rigid-ion Morse (force field) run on rutile SnO2, +1.6% equibiaxial strain in (001), other strain components zero finished: elastic strain energy = 8.988 meV per atom, mean in-plane stress (negative in compression) = 7.191 GPa
LDA run on BO2N, sheet, +1% in-plane uniaxial strain perpendicular to the shortest lattice vector finished: elastic strain energy = 0.595 meV per atom, in-plane uniaxial stress (+ tensile, − compressive) = 1.424 N/m
SevenNet-0 (machine-learned potential) run on PbSb2O6-type CaSb2O6 (#162), +2.25% uniaxial strain parallel to [1-100] finished: elastic strain energy = 3.435 meV per atom, uniaxial stress (tension positive) = 3.566 GPa
PET-OMat-S (machine-learned potential) run on Al7Te10 (#155), +1% equibiaxial strain in (10-10), other strain components zero finished: elastic strain energy = 0.783 meV per atom, mean in-plane stress (negative in compression) = 0.336 GPa
MEAM (force field) run on body-centered cubic Nb, (001) plane strained biaxially by +2% finished: elastic strain energy = 9.864 meV per atom, mean in-plane stress (negative in compression) = 4.308 GPa
SevenNet-l3i5+D3(BJ) (machine-learned potential) run on Cd3Se2Te (#36), (010) plane strained biaxially by -2% finished: elastic strain energy = 5.294 meV per atom, mean in-plane stress (negative in compression) = -1.393 GPa
PET-MAD-S 1.6 (machine-learned potential) run on BiSbTe3, sheet, under an in-plane biaxial strain of +2% finished: elastic strain energy = 4.911 meV per atom, mean in-plane stress (σxx + σyy)/2 (negative in compression) = 1.176 N/m
SevenNet-l3i5 (machine-learned potential) run on Li3Al2Bi2 (C2/m), +1% biaxial strain in the (010) plane (remark: doubtful: it relaxed to a cell whose proportions differ from the given one's by over 8%) finished: elastic strain energy = 0.978 meV per atom, mean in-plane stress (negative in compression) = 0.625 GPa